crystal  symmetry  theory  density of states within about 0.2 eV of the Fermi level [states/eV per atom]
Hf2 S4 Se2 W1  P3m1  r2SCAN+D3(BJ)  0.199